| Formula | Symmetry | Case | Method | Result |
|---|---|---|---|---|
| Mg3O8Sn2Zn | R-3m | - | rigid-ion Morse (force field) | Voigt–Reuss–Hill shear modulus 49.22 GPa; modulus of elasticity (Hill average) 133.2 GPa; elastic modulus C11 249.6 GPa; elastic modulus C12 113.6 GPa; elastic modulus C13 87.97 GPa; elastic modulus C33 276.2 GPa |
| IrN2RhSr2 | Pmmm | - | PET-OMat-S (machine-learned potential) | Voigt–Reuss–Hill shear modulus 49.54 GPa; modulus of elasticity (Hill average) 128.0 GPa; Poisson's ratio (Hill) 0.292; polycrystalline longitudinal sound velocity 4.801 km/s; transverse acoustic velocity vT in polycrystalline form 2.601 km/s; θD^el 324.8 K |
| Na4BaBi2 | R-3m | - | PET-MAD-S 1.6 (machine-learned potential) | Voigt–Reuss–Hill shear modulus 14.87 GPa; modulus of elasticity (Hill average) 35.89 GPa; elastic modulus C11 48.25 GPa; elastic modulus C12 11.61 GPa; elastic modulus C13 7.92 GPa; elastic modulus C33 35.01 GPa |
| Hg8S3Se5 | R3m | - | PET-OMat-S+D3(BJ) (machine-learned potential) | Voigt–Reuss–Hill shear modulus 15.18 GPa; modulus of elasticity (Hill average) 41.37 GPa; elastic modulus C11 75.73 GPa; elastic modulus C12 38.39 GPa; elastic modulus C13 35.86 GPa; elastic modulus C33 81.79 GPa |
| BiCsTe2 | R-3m | - | LDA | Voigt–Reuss–Hill shear modulus 16.22 GPa; modulus of elasticity (Hill average) 41.63 GPa; elastic modulus C11 52.59 GPa; elastic modulus C12 15.28 GPa; elastic modulus C13 24.68 GPa |
| As4NbP4Ta3 | P1 | - | GGA-PBEsol | Voigt–Reuss–Hill shear modulus 105.8 GPa; modulus of elasticity (Hill average) 258.9 GPa; max. Γ phonon freq. (computed cell) 375.7 cm⁻¹; E_mix (ref. NbAsP and TaAsP, both C2/m) -0.439 meV atom⁻¹; Poisson's ratio (Hill) 0.223; polycrystalline longitudinal sound velocity 5.817 km/s |
| CsIrSe2 | P-3m1 | - | SevenNet-l3i5 (machine-learned potential) | Voigt–Reuss–Hill shear modulus 22.99 GPa; modulus of elasticity (Hill average) 60.46 GPa; elastic modulus C11 86.32 GPa; elastic modulus C12 33.86 GPa; elastic modulus C13 37.46 GPa; elastic modulus C33 101.0 GPa |
| MgMo4AlC2 | P-6m2 | - | MACE-MPA-0 (machine-learned potential) | Voigt–Reuss–Hill shear modulus 70.80 GPa; modulus of elasticity (Hill average) 183.3 GPa; elastic modulus C11 238.4 GPa; elastic modulus C12 95.34 GPa; elastic modulus C13 106.8 GPa; elastic modulus C33 242.3 GPa |
| marcasite-type FeSe2 | - | P = 4 GPa | r²SCAN | Voigt–Reuss–Hill shear modulus 109.4 GPa; modulus of elasticity (Hill average) 262.1 GPa; Poisson's ratio (Hill) 0.198; polycrystalline longitudinal sound velocity 6.260 km/s; transverse acoustic velocity vT in polycrystalline form 3.841 km/s |
| CaO6TeZn2 | R3 | - | MACE-MPA-0+D3(BJ) (machine-learned potential) | Voigt–Reuss–Hill shear modulus 49.25 GPa; modulus of elasticity (Hill average) 131.1 GPa; elastic modulus C11 218.4 GPa; elastic modulus C12 111.7 GPa; elastic modulus C13 84.93 GPa; elastic modulus C33 176.7 GPa |
| ScWN3 | P21/m | - | PET-OMAD-S (machine-learned potential) | Voigt–Reuss–Hill shear modulus 56.74 GPa; modulus of elasticity (Hill average) 149.2 GPa; Poisson's ratio (Hill) 0.314; polycrystalline longitudinal sound velocity 5.663 km/s; transverse acoustic velocity vT in polycrystalline form 2.947 km/s; θD^el 409.6 K |
| PdRhTi4 | P4/mmm | - | PET-OMat-S (machine-learned potential) | Voigt–Reuss–Hill shear modulus 59.63 GPa; modulus of elasticity (Hill average) 157.1 GPa; elastic modulus C11 210.5 GPa; elastic modulus C12 121.2 GPa; elastic modulus C13 113.4 GPa; elastic modulus C33 179.8 GPa |
| Cd5S2SeTe2 | R3m | - | Stillinger-Weber (force field) | Voigt–Reuss–Hill shear modulus 26.70 GPa; modulus of elasticity (Hill average) 67.89 GPa; elastic modulus C11 83.13 GPa; elastic modulus C12 31.48 GPa; elastic modulus C13 30.14 GPa; elastic modulus C33 95.94 GPa |
| Ti3W5 | I-4m2 | - | PET-OMAD-S (machine-learned potential) | Voigt–Reuss–Hill shear modulus 60.06 GPa; modulus of elasticity (Hill average) 164.5 GPa; elastic modulus C11 293.1 GPa; elastic modulus C12 170.6 GPa; elastic modulus C13 170.0 GPa; elastic modulus C33 288.6 GPa |
| Cu2Mg3Rh | P4/mmm | - | PET-OMAD-S (machine-learned potential) | Voigt–Reuss–Hill shear modulus 40.87 GPa; modulus of elasticity (Hill average) 105.3 GPa; elastic modulus C11 116.6 GPa; elastic modulus C12 70.56 GPa; elastic modulus C13 69.50 GPa; elastic modulus C33 98.58 GPa |
| AuSSrTe2Y | Cmcm | - | PET-OMAD-S+D3(BJ) (machine-learned potential) | Voigt–Reuss–Hill shear modulus 32.46 GPa; modulus of elasticity (Hill average) 81.85 GPa; Poisson's ratio (Hill) 0.261; polycrystalline longitudinal sound velocity 3.703 km/s; transverse acoustic velocity vT in polycrystalline form 2.106 km/s; θD^el 238.4 K |
| NNb3Pt | Pmmm | - | MACE-MPA-0 (machine-learned potential) | Voigt–Reuss–Hill shear modulus 67.46 GPa; modulus of elasticity (Hill average) 183.1 GPa; Poisson's ratio (Hill) 0.357; polycrystalline longitudinal sound velocity 5.294 km/s; transverse acoustic velocity vT in polycrystalline form 2.494 km/s; θD^el 339.3 K |
| AgRbSe | P4/nmm | - | PET-OMat-S (machine-learned potential) | Voigt–Reuss–Hill shear modulus 12.01 GPa; modulus of elasticity (Hill average) 30.73 GPa; elastic modulus C11 44.72 GPa; elastic modulus C12 11.54 GPa; elastic modulus C13 16.15 GPa; elastic modulus C33 32.71 GPa |
| AsAuO4 | I-4 | - | GGA-PBEsol | Voigt–Reuss–Hill shear modulus 32.11 GPa; modulus of elasticity (Hill average) 79.71 GPa; elastic modulus C11 172.8 GPa; elastic modulus C12 -32.94 GPa; elastic modulus C13 37.71 GPa |
| Ga2Te3 | Imm2 | - | r²SCAN | Voigt–Reuss–Hill shear modulus 17.05 GPa; modulus of elasticity (Hill average) 41.94 GPa; Poisson's ratio (Hill) 0.230; polycrystalline longitudinal sound velocity 3.005 km/s; transverse acoustic velocity vT in polycrystalline form 1.780 km/s |
| Sn2Sr | Pnma | - | PET-OMAD-S (machine-learned potential) | Voigt–Reuss–Hill shear modulus 12.56 GPa; modulus of elasticity (Hill average) 32.38 GPa; max. Γ phonon freq. (computed cell) 173.1 cm⁻¹; Poisson's ratio (Hill) 0.290; polycrystalline longitudinal sound velocity 2.695 km/s; transverse acoustic velocity vT in polycrystalline form 1.466 km/s |
| Na2ZnSnSeS3 | Cm | - | PET-OMat-S (machine-learned potential) | Voigt–Reuss–Hill shear modulus 8.88 GPa; modulus of elasticity (Hill average) 24.54 GPa; max. Γ phonon freq. (computed cell) 319.1 cm⁻¹; E_mix (ref. Na2ZnSnS4 and Na2ZnSnSe4, both I-42m) 2.272 meV atom⁻¹; Poisson's ratio (Hill) 0.382; polycrystalline longitudinal sound velocity 3.827 km/s |
| Ag2CdSSnTe3 | Cm | - | GGA-PBEsol | Voigt–Reuss–Hill shear modulus 13.87 GPa; modulus of elasticity (Hill average) 37.86 GPa; Poisson's ratio (Hill) 0.365; polycrystalline longitudinal sound velocity 3.322 km/s; transverse acoustic velocity vT in polycrystalline form 1.531 km/s; θD^el 164.9 K |
| CdMg3Se4 | P-43m | - | r²SCAN | Voigt–Reuss–Hill shear modulus 17.18 GPa; modulus of elasticity (Hill average) 46.32 GPa; max. Γ phonon freq. (computed cell) 303.0 cm⁻¹; E_mix (ref. MgSe and CdSe, both F-43m) 0.835 meV atom⁻¹; Poisson's ratio (Hill) 0.348; polycrystalline longitudinal sound velocity 4.357 km/s |